Computed values

Ba2NiMoSe6 in Fm-3m by PBEsol => average DOS within approximately ±0.2 eV of the Fermi level 0.828 states/eV per atom, electron spin polarization in an energy window around EF 18.00 %